a-InGaZnO (In:Ga:Zn = 4:1:1), O atom (bonded to 2 In and 1 Ga; 3.14 Å from the defect) at interstitial H (charge -1; as H on metal; nearest metals In at 1.8 Å, In at 2.1 Å, Zn at 3.0 Å, In at 3.1 Å and In at 3.4 Å) / LAK on r²SCAN geometries (remark: such values missed their lab check; a learned potential made the glass; usually not the lowest form at this charge) / quadrupole coupling C_Q of ¹⁷O 3.22 MHz
α-cristobalite SiO$_2$(101) terminated by 4.9 non-geminal single silanol groups per nm², reaction O-Ni(C5H5)* + H2 → O-NiH* + CpH (co-reactant's ligand exchange; following O-H* + NiCp2 → O-Ni(C5H5)* + CpH; the grafted Ni is bonded to one O of the surface), 1.63 nm² cell / transition-state theory on RPBE//r²SCAN+rVV10 (remark: r2SCAN+rVV10 missed its lab check on barriers; a spin crossing wasn't calculated; the products lie above the transition state) / log10 of the rate of crossing the barrier in s⁻¹ (from the gas at 1 Torr, per free site, 100 °C) -10.8 / log10 of the rate of crossing the barrier in s⁻¹ (from the gas at 1 Torr, per free site, 200 °C) -7.9 / log10 of the rate of crossing the barrier in s⁻¹ (from the gas at 1 Torr, per free site, 300 °C) -6.0 / log10 of the rate of crossing the barrier in s⁻¹ (from the gas at 1 Torr, per free site, 400 °C) -4.7
indium monophosphide (InP), (Si$_\text{In}$ + V$_\text{In}$) complex, charge -1, C1 symmetry, atom: the defect's Si, with 4 P as neighbours / r2SCAN (remark: a nearby empty level may soften the modes too much) / on-site force constant (stiffest axis, with all other atoms held) 13.7 eV/Å² / on-site force constant (middle axis, with all other atoms held) 10.9 eV/Å² / on-site force constant (softest axis, with all other atoms held) 10.7 eV/Å²
AbA Ca-stacked BP on WSSe, with the WSSe atomic planes Se, W, S from the bottom up, sites lettered from the bottom, anions in capitals, strained to a common lattice / HSE06 on r²SCAN+rVV10 geometries (remark: not checked against measurements) / computed band gap 1.40 eV
the reaction N2H4* → NH2NH* + H* on Rh(211) precovered with 5.6 Cl per nm², 1.07 nm² cell / rev-vdW-DF2 (remark: not checked against measurements) / reaction energy (each species adsorbed separately) 0.22 eV
amorphous Zr2Al2O7, reaction Zr-O + NH3 → Zr-NH2 + H-O of one molecule with one Zr-O bond, at one 2.03 Å bond picked for a low transition state and for a low product, with the attacked Zr bonded to 7 O, and the leaving O to 1 Al and 2 Zr at angles of 104° and 129° to the bond, at the transition state / r²SCAN+rVV10 (remark: a learned potential made the glass; other bonds change too; the attacked bond doesn't fully break) / imaginary wavenumber with the rest of the glass held still 566 cm-1 / distance from the attacked Zr to the leaving O 2.21 Å / distance from the attacked Zr to the molecule's N 2.77 Å / distance from the molecule's N to the transferred H 1.56 Å / distance from the leaving O to the transferred H 1.04 Å
Ge (Fd-3m) with Se on 0.781% of the Ge sites (3.4×10²⁰ cm⁻³), periodic array of neutral dopants, at the undoped r2SCAN lattice, no spin-orbit coupling, conduction band edge taken at L / LAK on r²SCAN geometries (remark: not checked against measurements; its carriers are neither clearly free nor bound) / energy of the conduction valley at Γ relative to the band edge (undoped host) 0.032 eV / change on doping in the energy of the conduction valley at Γ relative to the band edge -0.018 eV / energy of the conduction valley at 0.81 of the way from Γ to X relative to the band edge (undoped host) 0.300 eV / change on doping in the energy of the conduction valley at 0.81 of the way from Γ to X relative to the band edge 0.065 eV
hafnium(IV) silicate (HfSiO$_4$) (I4$_1$/amd, no. 141), (F$_\text{O}$ + Si$_\text{Hf}$) complex, in its lowest form at each charge / HSE06 (remark: not checked against measurements) / change in formation energy at a hydrostatic volume change of -1.5% (charge -1, Fermi level at the valence band top) 185 meV / change in formation energy at a hydrostatic volume change of +1.5% (charge -1, Fermi level at the valence band top) -202 meV / change in formation energy at -2% biaxial strain in the (001) plane (charge -1, Fermi level at the valence band top) 231 meV / change in formation energy at +2% biaxial strain in the (001) plane (charge -1, Fermi level at the valence band top) -330 meV / change in formation energy at -1% strain under uniaxial stress along [100] in the most favourable orientation (charge -1, Fermi level at the valence band top) 53 meV / change in formation energy at +1% strain under uniaxial stress along [100] in the most favourable orientation (charge -1, Fermi level at the valence band top) -80 meV
osmium (Os) (P6$_3$/mmc, no. 194), free-standing 1.08 nm thick (0001) film, 5 atomic layers, with 7.7 H atoms/nm² adsorbed in an ordered layer on the top face / r2SCAN (remark: this method missed its lab check on elements' work functions) / work function (mean of the top and bottom faces) 5.20 eV
cobalt disilicide (CoSi$_2$) (Fm-3m, no. 225), Fe$_\text{Co}$ defect / r2SCAN / Bader charge of Fe -0.93 e / magnetic moment of Fe 0 μB / shortest Fe-Si distance 2.30 Å
nickel monoaluminide (NiAl) (Pm-3m, no. 221), randomly placed Mo atoms on Ni sites, 6.1 per 100 lattice sites, or 12% of the Ni sites / r²SCAN on PBEsol geometries / density of states at the Fermi level 0.44 states/(eV atom)
InGaZnO$_4$ in the R3m structure with 11.1% La occupancy of the In positions (dopant density 1.4×10²¹ cm⁻³), crystal with Ga and Zn in separate layers, periodic array of neutral dopants, at the undoped r2SCAN lattice, no spin-orbit coupling / r2SCAN (remark: not checked against measurements) / dopant scattering potential for electrons (rms matrix element times cell volume, between states 0.73 Å⁻¹ apart and 1.51 eV from the band edge) 19 eV Å³
amorphous InGaZnO$_4$ with a surface OH density of 6.9 nm⁻², band of the Ga-O stretch of OH bonded to Ga (mixed with the Al-C stretch of CH3 bonded to Al; the higher in wavenumber of 2 such; 2 modes per cell) at the reacting site after the step O-H* + O-AlMe2* → (O)2AlMe* + CH4 (earlier: AlMe3 monomer binds at O-H and loses Me as CH4), 1.2 nm² cell / PBEsol (remark: not checked against measurements; one small patch, and a learned potential made the glass; another conformer than in r2SCAN+rVV10; the product may have lower forms; rough, from few k-points) / infrared intensity (per cell, summed over both in-plane directions) 300 km/mol
GaAs(100)-(2×2) terminated by As dimers each carrying one H, etch step *AsH + HI(g) → I (on 2 Ga) + *AsH-H (HI splitting its H-I bond), 1.28 nm² cell / transition-state theory on rev-vdW-DF2//r²SCAN+rVV10 (remark: not checked against measurements) / log10 of the rate of crossing the barrier in s⁻¹ (from the gas at 1 Torr, per free site, 25 °C) -0.4 / log10 of the rate of crossing the barrier in s⁻¹ (from the gas at 1 Torr, per free site, 250 °C) 1.0 / log10 of the rate of crossing the barrier in s⁻¹ (from the gas at 1 Torr, per free site, 600 °C) 1.8 / log10 of the rate constant of crossing the barrier in s⁻¹ (from the adsorbed state, 25 °C) 4.4 / log10 of the rate constant of crossing the barrier in s⁻¹ (from the adsorbed state, 250 °C) 8.0 / log10 of the rate constant of crossing the barrier in s⁻¹ (from the adsorbed state, 600 °C) 9.9
β-Si3N4(0001) with 6.0 NH2 and 6.0 NH per nm², etch step (*N)SiF3 + Cl2(g) → *NCl + SiClF3(g) (Cl2 breaking the last Si-N back bond; once the site has reacted with 2 HF; the site also has a dative bond), 1.50 nm² cell / HSE06-D3(BJ)//r²SCAN+rVV10 (remark: other bonds change too; the reference surface relaxed to a lower form) / computed gap of the thin slab with its surface states (after the step, with any gaseous product gone) 4.07 eV / highest occupied level of the slab (after the step, with any gaseous product gone, relative to vacuum) -4.99 eV / lowest unoccupied level of the slab (after the step, with any gaseous product gone, relative to vacuum) -0.92 eV
the gas-phase protolysis TaCp(CO)4 + HBr → TaBr(CO)4 + CpH / ωB97M-V//ωB97X-D3(BJ) / Eckart tunneling factor at the highest transition state (100 °C) 1 / Eckart tunneling factor at the highest transition state (200 °C) 1 / Eckart tunneling factor at the highest transition state (300 °C) 1 / Eckart tunneling factor at the highest transition state (400 °C) 1
amorphous In2O3, In atom (with a share of the trapped electrons; neighbours O at 2.20, 2.22, 2.30, 2.41 and 2.42 Å; nearest metal In at 2.84 Å; 1.85 Å from the defect) at an O vacancy with one H 2.1 Å away (charge -1; as H on metal; the missing O was bonded to 3 In; the metals nearest to the vacant site are In at 1.6 Å, In at 1.8 Å, In at 2.1 Å, In at 3.6 Å and In at 3.8 Å) / r2SCAN (remark: not checked against measurements; a learned potential made the glass; it may ionize in a larger cell; metals trap two of the electrons, and in HSE06 such forms are almost never as stable as charge +1; without the cell's charged background, about 0.2 eV higher per unit of positive charge; with the core hole its sign may differ) / initial-state In 1s binding-energy shift (relative to its element's mean in the defect-free film) 0.35 eV / initial-state In 1s binding-energy shift (relative to the same atom without the defect) 0.34 eV
hydroxylated wurtzite ZnO(10-10) (OH_t 3.0 nm⁻², OH_br 3.0 nm⁻², H$_2$O 3.0 nm⁻²), O atom (in C5HF6O2; bonded to C) of reacted hexafluoroacetylacetone (enol) (split into C5HF6O2 (on Zn) and H (on O)), coverage 0.75 per nm² / r²SCAN on r²SCAN+rVV10 geometries (remark: other products may be lower) / Bader charge of O (ground state) -1.19 e / Bader charge of O (with the core hole, counting its charge) -0.73 e / adsorbate's gain of Bader electrons with the core hole (which overstates the charge transfer) 0.15
second transition state in the aqueous cleavage of the Si-O bond of Si(OH)3-OH by H3PO4, 1 further explicit water, etchant at 1 mol/L, associative path; at this point: H transfer / B3LYP-D4/C-PCM / Si-O distance (bond to the leaving group) 1.748 Å / magnitude of the imaginary frequency 271 cm-1
bare (110)-oriented tungsten surface, surface W atom (bonded to H and 10 W, and to C of the adsorbate; level with the adsorbate-free surface's top heavy atom; one of 3 alike) beside the adsorbed product of the step C5H5* → C5H4* + H* (earlier: Cp is adsorbed alone), coverage 0.88 per nm² / RPBE ΔSCF on r²SCAN+rVV10 geometries (remark: its lab check passed, but had no case like this; the product may have lower forms) / core-level W 4f7/2 binding energy (from the Fermi level, calibrated to one measured line) 31.17 eV / core-level W 4f7/2 binding-energy shift (relative to the substrate's own line) -0.22 eV
hafnium(IV) carbide (HfC) (Fm-3m, no. 225), manganese diffusion by exchange with a vacancy, on Hf's site, paired with a vacancy of Hf, rich limits set by the pure elements or spontaneous vacancies, ignoring other compounds / PBEsol on r²SCAN geometries (remark: the same calculation in r2SCAN missed its lab check; a lower path may be missing; diffusion in real samples may be far faster) / activation energy of diffusion with equilibrium vacancies (Hf-rich) 11.88 eV / activation energy of diffusion with equilibrium vacancies (C-rich) 10.66 eV
gallium monophosphide (GaP), (Mg$_\text{Ga}$ + N$_\text{P}$) complex, charge -1, C3v symmetry / RPBE at r²SCAN's lattice / mean distance from N to 3 Ga neighbours (for the defect's N, 64-site cell, one k-point) 2.020 Å / bond length Mg-N (at the defect, 64-site cell, one k-point) 2.104 Å
hexagonal ZnO (P63mc) with V substituting for 6.25% of the Zn atoms (2.6×10²¹ cm⁻³), periodic array of neutral dopants, at the undoped r2SCAN lattice, no spin-orbit coupling / TASK on r²SCAN geometries (remark: not checked against measurements; one dopant per cell can't show mixed charge states; dopant states pin the Fermi level, so the carrier count is an estimate) / number of free electrons per dopant 0.74
bare (110)-oriented molybdenum surface, C atom (in C11H10Co2O5; bonded to O and Co, and to 3 Mo of the surface; one of 4 alike) of the adsorbed product of the step CCTBA → CO* + C11H10Co2O5* (CCTBA dissociates at its Co-C bond), coverage 0.89 per nm² / r²SCAN ΔSCF on r²SCAN+rVV10 geometries (remark: its lab check passed, but had no case like this; the product may have lower forms) / core-level C 1s binding energy (from the Fermi level, calibrated to one measured line) 284.65 eV